B3LYP-D4/C-PCM with no outer waters predicts that [Cr(C2H6NO)(H2O)4]²⁺(aq) (octahedral, quartet, ligand bound by 1 alcohol O and 1 amine N; ligand, in any protonation state: ethanolamine) has a Cr–O bond length to the ligand's alcohol group of 1.862 Å, a Cr–N coordination bond length for the ligand's amine group of 2.060 Å, a shortest Cr–O(water) distance of 2.027 Å and a greatest chromium–oxygen bond length to an aqua ligand of 2.079 Å.